According to r²SCAN+rVV10, the reaction Si-N + HCl → Si-Cl + H-N of one molecule with one Si-N bond in amorphous SiCN:H with a hydrogen content of 21 at.% (simulation cell Si₄₆N₃₂C₂₆H₂₈) (at one 1.73 Å bond picked as typical, with the attacked Si bonded to 2 N and 2 C, and the leaving N to 3 Si at angles of 121° and 122° to the bond, in the product) (remark: the glass is a bond-switching model; the attacked bond doesn't fully break) has a distance of the departing nitrogen atom from the attacked silicon atom of 1.85 angstrom, a d(Si–Cl) between the attacked atom and the Cl from the molecule of 2.69 angstrom, a distance between the Cl of the molecule and the transferred H of 2.64 angstrom and a distance between the leaving N and the transferred H of 1.04 angstrom.
At the r²SCAN+rVV10 level, the reaction Si-N + H2S → Si-SH + H-N of one molecule with one Si-N bond in amorphous SiOCN with 11 at.% H (Si₄₀O₄₀N₁₈C₁₀H₁₄ model) (at one 1.75 Å bond picked for a low product, with the attacked Si bonded to 2 O and 2 N, and the leaving N to 3 Si at angles of 125° and 126° to the bond, in the product) (remark: the glass is a bond-switching model) shows a distance of the departing nitrogen atom from the attacked silicon atom of 3.16 angstrom, a d(Si–S) between the attacked atom and the S from the molecule of 2.09 angstrom, a distance between the S of the molecule and the transferred H of 3.06 angstrom and a distance between the leaving N and the transferred H of 1.01 angstrom.
According to r²SCAN+rVV10, the reaction Si-N + H2S → Si-SH + H-N of one molecule with one Si-N bond in amorphous Si2N2O (at one 1.72 Å bond picked for a low transition state, with the attacked Si bonded to 1 O and 3 N, and the leaving N to 3 Si at angles of 87° and 122° to the bond, with the molecule beside it, before it reacts) (remark: a learned potential made the glass) has a distance of the departing nitrogen atom from the attacked silicon atom of 1.72 angstrom, a d(Si–S) between the attacked atom and the S from the molecule of 3.45 angstrom, a distance between the S of the molecule and the transferred H of 1.34 angstrom and a distance between the leaving N and the transferred H of 2.15 angstrom.